Calculated properties

C<sub>24</sub>H<sub>26</sub>N<sub>4</sub>O<sub>4</sub> (space group P-1, triclinic) by r2SCAN+rVV10 -> closest C–H contact distance 1.08 angstrom, closest C–N contact distance 1.30 angstrom, closest C–O contact distance 1.35 angstrom, d<sub>NN</sub>(C–C) 1.38 angstrom
Ti4InC2Bi (space group P-6m2) by DFT-r2SCAN -> closest Ti–C contact distance 2.14 angstrom, closest Ti–Bi contact distance 3.02 angstrom, closest Ti–In contact distance 3.03 angstrom
AcNaTe<sub>2</sub> (space group R-3m, rhombohedral) by r2SCAN+rVV10 -> closest Na–Te contact distance 3.30 angstrom, closest Ac–Te contact distance 3.33 angstrom
Ag<sub>5</sub>F (space group Cmmm, orthorhombic) by DFT-r2SCAN -> closest Ag–F contact distance 2.40 angstrom, d<sub>NN</sub>(Ag–Ag) 2.84 angstrom
Be<sub>3</sub>Pt<sub>2</sub>Pd (space group P-3m1, trigonal) by DFT-r2SCAN -> closest Pt–Be contact distance 2.44 angstrom, closest Pd–Be contact distance 2.45 angstrom
Zn<sub>2</sub>Pd<sub>8</sub>Mn (space group C2/m, monoclinic) by DFT-r2SCAN -> closest Pd–Zn contact distance 2.60 angstrom, closest Mn–Pd contact distance 2.65 angstrom
NiCoLa (space group P-6m2, hexagonal) by DFT-r2SCAN -> closest Co–Ni contact distance 2.34 angstrom, closest La–Co contact distance 3.11 angstrom
ZrAs<sub>2</sub>O<sub>7</sub> (space group P2<sub>1</sub>/c, monoclinic) by DFT-r2SCAN -> closest As–O contact distance 1.66 angstrom, closest Zr–O contact distance 2.06 angstrom
AlAu<sub>4</sub>Ag<sub>3</sub> (space group P4/mmm, tetragonal) by DFT-r2SCAN -> closest Au–Al contact distance 2.68 angstrom, closest Ag–Au contact distance 2.89 angstrom
TlBe<sub>2</sub>Hf<sub>2</sub> (space group Cmmm, orthorhombic) by DFT-r2SCAN -> d<sub>NN</sub>(Be–Be) 2.09 angstrom, closest Be–Tl contact distance 2.54 angstrom, closest Hf–Be contact distance 2.64 angstrom
HgPd<sub>4</sub>LiP (space group P4/mmm, tetragonal) by DFT-r2SCAN -> closest Pd–P contact distance 2.42 angstrom, closest Li–Hg contact distance 2.79 angstrom
C<sub>6</sub>H<sub>13</sub>Cl<sub>2</sub>CoN<sub>5</sub>O<sub>4</sub> (space group P-1, triclinic) by r2SCAN+rVV10 -> closest O–H contact distance 0.98 angstrom, closest N–H contact distance 1.04 angstrom, closest C–H contact distance 1.08 angstrom, d<sub>NN</sub>(N–N) 1.32 angstrom, closest C–N contact distance 1.34 angstrom, d<sub>NN</sub>(C–C) 1.38 angstrom